Au5CuBi intermetallic (space group P4/mmm), nickel incorporated on the copper sublattice, 1 in every 4 substituted
functional: vdW-DF2
density of electronic states g(E) within roughly 0.4 eV on either side of the Fermi level: 0.411 states/eV per atom

Fe5PtPdNi (space group Pmm2), neutral Pd vacancy, 32-atom cell
functional: PBEsol
density of electronic states g(E) within roughly 0.4 eV on either side of the Fermi level: 1.016 states/eV per atom
spin polarisation near the Fermi level: -42.84 %
net μ_spin per cell: 58.95 Bohr magnetons
maximum local spin moment: 2.803 Bohr magnetons

nickel zinc oxide NiZn2O4 (space group Imma), neutral oxygen vacancy (next to 2 Ni and 2 Zn), 28-atom simulation cell
functional: LDA
density of electronic states g(E) within roughly 0.4 eV on either side of the Fermi level: 0.433 states/eV per atom
net μ_spin per cell: 0.002 Bohr magnetons
maximum local spin moment: 0.001 Bohr magnetons

niobium palladium platinum germanide Nb2PdPtGe2 (space group Pmc21)
functional: r2SCAN
density of electronic states g(E) within roughly 0.4 eV on either side of the Fermi level: 0.548 states/eV per atom
arithmetic mean of the Voigt and Reuss shear moduli: 65.64 GPa
polycrystalline Young's modulus (Hill): 177.3 GPa
mixing enthalpy with respect to Pnma NbPtGe and Pnma NbPdGe: -5.230 meV per atom
νH: 0.350
polycrystalline longitudinal sound velocity: 5.094 km s⁻¹

Ca2RhPt3Sn4 (space group P-4m2), neutral Pt-on-Sn antisite (site 2 of 3), 30-atom cell
functional: PBEsol
density of electronic states g(E) within roughly 0.4 eV on either side of the Fermi level: 0.500 states/eV per atom

Sn2TaS4Se2 (space group P-3m1)
functional: r2SCAN+rVV10
density of electronic states g(E) within roughly 0.4 eV on either side of the Fermi level: 0.226 states/eV per atom

Ru2PtGa3 intermetallic (space group P4/mmm), cobalt incorporated on the ruthenium sublattice, 1 in every 8 substituted
functional: BEEF-vdW
density of electronic states g(E) within roughly 0.4 eV on either side of the Fermi level: 0.415 states/eV per atom

Al2In4N3P3 (space group Cm), neutral nitrogen vacancy (2-fold site), 36-atom simulation cell
functional: PBEsol
density of electronic states g(E) within roughly 0.4 eV on either side of the Fermi level: 0.175 states/eV per atom

titanium aluminum nitride Ti2AlN (space group R3m)
functional: PBEsol
density of electronic states g(E) within roughly 0.4 eV on either side of the Fermi level: 0.449 states/eV per atom

ordered Sn0.25Ge0.6875Si0.0625 (space group P3m1), neutral germanium vacancy (site 6 of 11), 48-atom simulation cell
functional: HSE06
density of electronic states g(E) within roughly 0.4 eV on either side of the Fermi level: 0.134 states/eV per atom

La2Ga2Sn intermetallic (space group P4/mbm), silicon incorporated on the gallium sublattice, 1 in every 12 substituted
functional: r2SCAN+SOC
density of electronic states g(E) within roughly 0.4 eV on either side of the Fermi level: 0.516 states/eV per atom

NbIr3 (space group Pm-3m), Ta substituting for Ir, 1 in 24
functional: BEEF-vdW
density of electronic states g(E) within roughly 0.4 eV on either side of the Fermi level: 0.486 states/eV per atom